When Mn5Pd [P-62m] is calculated with optB88-vdW, the N(E) within ~0.2 eV of EF is 1.438 states/eV per atom.